Simulation summary

Crystal	Case	Method	Remark	Result
pristine Cu(111)	RuO4 adsorbed on a full inhibitor layer of CF3COOH (bound by CF3COOH → C2O2F3* + ½ H2; 6.1 per nm²), less one molecule per cell,, 1.48 nm² surface unit cell	r2SCAN+rVV10	the inhibitors move aside, over an unknown barrier	shortest distance from the molecule's O to the surface's Cu 1.94 Å; height of the precursor's Ru above the undisturbed layer's top heavy atom -2.3 Å; net Bader charge of the adsorbed molecule -1.70 e
non-crystalline In–Ga–Zn oxide with [In]:[Ga]:[Zn] = 4:2:3	O atom (neighbours Zn at 2.00 Å (which has 4 O), Zn at 2.01 Å (4 O), Zn at 2.05 Å (4 O), In at 2.06 Å (4 O); 2.7 Å from the defect) at an O vacancy (charge +1; the missing O was bonded to 3 In; nearest metals In at 2.1 Å, In at 2.1 Å, In at 2.5 Å, Zn at 2.9 Å and In at 3.3 Å)	LAK on r2SCAN geometries	a learned potential made the glass; it may ionize in a larger cell; this form is never the stable one in HSE06	net s spin on the atom (in its PAW sphere) 0.010 electrons; net p spin on the atom (in its PAW sphere) 0.079 electrons
GaF₃(011̄2) surface at a six-coordinate site	reaction Ga(CH3)3* → Ga vacancy + Ga(CH3)3(g) at a top Ga atom (originally bonded to 6 F), surface unit cell of 2.01 nm²	r2SCAN+rVV10	not checked against measurements; a state may be metastable	desorption energy of the etch product 3.15 eV
a-SiO₂ (4.1 F/nm²)	etch step (*O)2SiF2 + HF(g) → (*O)SiF3 + *OH (HF breaking the Si-O back bond), 1.45 nm² slab cell, reaction at the Si with starting bonds of 1.56 and 1.58 Å to F and 1.60 and 1.61 Å to O, of which the 1.61 Å one is cleaved	r2SCAN+rVV10	one patch of a glass that a learned potential made; one site of one small amorphous model; the surface is metastable, as it has a lower form	length of the new Si-F bond in the product 1.57 Å; length of the new O-H bond in the product 0.96 Å
amorphous CaMgSi2O6	reaction Si-O + H2O → Si-OH + H-O of one molecule with one Si-O bond, at one 1.7 Å bond picked for a low transition state, with the attacked Si bonded to 5 O, and the leaving O to 2 Si at an angle of 126° to the bond	transition-state theory on r2SCAN+rVV10	not checked against measurements; a learned potential made the glass; other bonds change too; includes the molecule's move from another atom, where it may react more easily; no tunnelling or back reaction	log10 of the prefactor in s⁻¹ (including the zero-point term, 25 °C) 14.1; log10 of the prefactor in s⁻¹ (including the zero-point term, 400 °C) 13.5; log10 of the prefactor in s⁻¹ (including the zero-point term, 900 °C) 13.4
elementary step SiCl₂CH₃* → SiClCH₃* + Cl* on the Ni-terminated (100) surface of δ-Ni₂Si (axes b < a < c)	-	r2SCAN+rVV10//rev-vdW-DF2	not checked against measurements	reaction energy (each species adsorbed separately) -0.08 eV
one added water molecule (whole or as two hydroxyls) in amorphous In-Zn oxide (In:Zn = 1:3)	Fermi level at the conduction band minimum, against water vapour	r2SCAN	a learned potential made the glass; not checked against measurements, and a related check on crystals missed; without dispersion	standard deviation over sites beside voids of the formation energy (charge 0, as two hydroxyls) 0.27 eV
Ga–As bond scission in GaCl₂(H₂O)-AsH₂, a molecular model of GaAs, via acidic hydrolysis with H₃O⁺ in water	3 additional explicit water molecules, 1 M etchant, hydrolysis	ωB97M-V/SMD//B3LYP-D4	this method missed its lab check; includes the metal's uptake of water; the metal may hold too few waters	Gibbs energy of the reactant complex relative to the separated reactants (25 °C) 27.1 kJ/mol; Gibbs energy of the first transition state relative to the separated reactants (H transfer, 25 °C) 66.6 kJ/mol; Gibbs energy of the intermediate relative to the separated reactants (with the bond whole and no new group other than water on the metal, 25 °C) 32.1 kJ/mol; Gibbs energy of the product complex relative to the separated reactants (25 °C) 19.0 kJ/mol